DFT results

At the GGA-PBEsol level, a neutral Si vacancy in Ge3Si [P3m1] (36-atom cell) shows a calculated occupied-unoccupied gap of 0.000 eV.
According to rev-vdW-DF2, ordered In0.5Ga0.5Se [P-3m1] (remark: doubtful: the gap is so narrow that the bands may be inverted) has a conduction-band effective mass of 0.07 m0.
According to SevenNet-l3i5 (machine-learned potential), ordered ZnS0.25Se0.25Te0.5 [P3m1] has a second-order elastic constant C44 of 17.13 GPa, a Hill-averaged Poisson ratio of 0.336, a polycrystalline longitudinal sound velocity of 3.831 km s⁻¹, a shear sound speed (polycrystalline) of 1.906 km s⁻¹ and a Debye characteristic temperature from elastic data of 215.4 K.
At the optB86b-vdW level, the (100) surface of WGeSi [I4mm] (8.1 Å film) shows an E_vac − EF of 5.0 eV.
According to r²SCAN, a sheet of BN [P-6m2] (2 layers) (remark: doubtful) has an ionisation energy of 6.1 eV.
At the GGA-PBEsol level, Mo2TaB6 [P6/mmm] shows an electronic DOS in a window of about ±0.4 eV centered on the Fermi energy of 0.447 states/eV per atom.
At the r²SCAN level, the (110) surface of strontiofluorite (strontium fluoride) (4.1 Å film) shows an ionisation energy of 7.4 eV. Experimentally, SrF2 (Fm-3m) has an ionisation energy of 10.96 eV (printed as work function, Fermi energy plus half the gap).
At the PBE+rVV10L level, a (100) thin film of TiTaSi2 (about 10 Å thick (on the ordered crystal's own axes), with Nb for the outermost Ti) shows an electronic DOS in a window of about ±0.2 eV centered on the Fermi energy of 0.642 states/eV per atom.
According to GGA-PBE, a neutral Hf monovacancy (V_Hf) (6-fold site) in a sheet of Hf3S5Te (27-atom cell, from the pure elements) has an E_f of 6.0 eV.
According to GGA-PBEsol, W3Pd3Si2Ge [P-6] has a volume of 14 Å^3/atom.
According to BLYP, the (110) surface of ThSi2-type barium digermanide (5.0 Å film) has an electronic DOS in a window of about ±0.2 eV centered on the Fermi energy of 0.256 states/eV per atom.
According to GGA-PBEsol, a (001) thin film of SnAuCu (about 13 Å thick ({001} on the underlying tetragonal axes), with Pb for the outermost Sn) has a calculated band gap Eg of 0.0 eV.
At the r²SCAN level, the (0001) surface of silver [R-3m] (14.6 Å film) (remark: doubtful: it includes the strain energy of another functional's geometry) shows a surface energy per unit area of 0.9 J/m^2. In experiments on Ag (Fm-3m), the mean surface energy is 1.14 J/m² (crystal-vapour).
According to PW91, the (010) surface of NbTiGe2 [Cmmm] (4.7 Å film) (remark: doubtful: it includes the strain energy of another functional's geometry) has a surface energy per unit area of 0.9 J/m^2.
At the r²SCAN level, NaCl-type sodium bromide shows a bulk elastic modulus of 23 GPa. When it is measured, the bulk modulus is 19.9 GPa (298 K).
At the GGA-PBE level, a neutral O interstitial defect (O_i) in Ga3PtY [I-4m2] (25-atom cell, from the pure elements) (remark: doubtful: it includes the strain energy of another functional's geometry) shows an E_f of -2.3 eV.
At the HSE level, a neutral As monovacancy (V_As) in ordered AlP0.5As0.5 [P3m1] (under +1.2% of biaxial strain in the (0001) plane, 36-atom cell) (remark: doubtful) shows a M_tot per cell of 1 μ_B.
According to MACE-MPA-0+D3(BJ) (machine-learned potential), an isolated sheet of ordered BiSbSe0.5S0.5Te2 [Cm] (2 layers) has a cleavage energy Ecl of 0.4 J/m^2.
At the MACE-MPA-0 (machine-learned potential) level, Sn3ZrS8 [R-3m] shows a bulk elastic modulus of 37 GPa.
At the GGA-PBEsol level, AuInTe2 [R3m] shows a ΔEf of -0.1 eV per atom.
At the GGA-PBEsol level, cesium magnesium bromide [R-3m] shows a hole eff. mass (directional harmonic avg.) of 1.159 m0.
At the GGA-PBEsol level, the (11-20) surface of ordered Ga0.75Al0.25As [P3m1] (4.0 Å film) shows a conduction band minimum below the vacuum level of 3.8 eV.
At the PET-OMat-S (machine-learned potential) level, the (110) surface of CuCo2 [I4/mmm] (5.4 Å film) shows a surface energy per unit area of 2.2 J/m^2.
At the GGA-PBE level, Ca at the Y position (Ca_Y) in scheelite-type yttrium chromate(V) (1 in 4) shows an electronic DOS in a window of about ±0.4 eV centered on the Fermi energy of 0.329 states/eV per atom, a spin polarization ratio near the Fermi energy of 95.93 %, a M_tot per cell of 3 μ_B and a largest on-site spin moment of 0.607 μ_B.